Calculated properties

Calculations on the (013) facet of orthorhombic niobium nickel silicide (NbNiSi) (#62) (non-spin-polarized) with r²SCAN+rVV10 yield a surface energy σ of 2.88 J m⁻².
Calculations on the (101) surface of Pb7In16ZrO40 (Fmm2) with DFT-r2SCAN yield a surface energy σ of 0.78 J m⁻².
Calculations on the hexagonal intermetallic Sc2In (10-12) surface (#194) with DFT-r2SCAN yield a surface energy σ of 1.29 J m⁻².
Calculations on the monoclinic Ag7Te2Se2 (11-1) surface (#8) with DFT-r2SCAN yield a surface energy σ of 0.26 J m⁻².
Calculations on the (001) facet of orthorhombic hafnium aluminum silicide (Hf2AlSi) (#38) with DFT-r2SCAN yield a surface energy σ of 2.17 J m⁻².
Calculations on the (21-30) facet of hexagonal tantalum molybdenum silicide (Ta2Mo3Si) (#194) with r²SCAN+rVV10 yield a surface energy σ of 3.17 J m⁻².
With DFT-r2SCAN, we obtain for the (001) surface of Ag2HgSiSe3S (Cm) a surface energy σ of 0.26 J m⁻².
Calculations on the (12-30) facet of hexagonal tantalum telluride (Ta3Te4) (#176) with r²SCAN+rVV10 yield a surface energy σ of 0.77 J m⁻².
Calculations on the triclinic Al15GaAg16Se8S24 (110) surface (#1) with DFT-r2SCAN yield a surface energy σ of 0.56 J m⁻².
Calculations on the (1-11) facet of triclinic molybdenum indium aluminum antimonide (MoIn3Al8Sb12) (#1) with r²SCAN+rVV10 yield a surface energy σ of 0.77 J m⁻².
With r²SCAN+rVV10, we obtain for the sulvanite NbCu3Te4 (111) surface (remark: may be polar) a surface energy σ of 0.72 J m⁻².
Calculations on the (100) surface of Tl2ZrTe3 (P21/m) with DFT-r2SCAN yield a surface energy σ of 0.14 J m⁻².
Calculations on the B1 MgTe (110) surface with r²SCAN+rVV10 yield a surface energy σ of 0.55 J m⁻².
With DFT-r2SCAN, we obtain for the (331) surface of Zr6Ru7Ga16 (Fm-3m) a surface energy σ of 1.61 J m⁻².
Calculations on the monoclinic VTe2I2 (20-1) surface (#12) with r²SCAN+D4 (remark: perhaps lowered by a distortion) yield a surface energy σ of 0.20 J m⁻².
Calculations on the cubic intermetallic Li2CuAl (100) surface (#216) with DFT-r2SCAN yield a surface energy σ of 1.05 J m⁻².
Calculations on the (170) facet of orthorhombic hafnium zirconium arsenide (Hf2ZrAs) (#63) with DFT-r2SCAN yield a surface energy σ of 2.01 J m⁻².
Calculations on the (013) facet of orthorhombic lanthanum nickel silicide (La3Ni4Si4) (#71) (non-spin-polarized) with DFT-r2SCAN yield a surface energy σ of 1.29 J m⁻².
Calculations on the (11-22) surface of Hf5Ga3 (P63/mcm) with DFT-r2SCAN yield a surface energy σ of 1.93 J m⁻².
With DFT-r2SCAN, we obtain for the (111) facet of monoclinic hafnium zirconium nitride (Hf3ZrN2) (#6) a surface energy σ of 2.15 J m⁻².
With DFT-r2SCAN, we obtain for the (201) surface of Nb36PtSi23 (Pmm2) a surface energy σ of 2.41 J m⁻².
With DFT-r2SCAN, we obtain for the C40 TaSi2 (11-21) surface (#180) a surface energy σ of 2.10 J m⁻².
Calculations on the (111) surface of LaMg2Si2 (P4/mmm) with DFT-r2SCAN yield a surface energy σ of 0.97 J m⁻².
With DFT-r2SCAN, we obtain for the monoclinic WMgCaSrO6 (010) surface (#7) a surface energy σ of 1.20 J m⁻².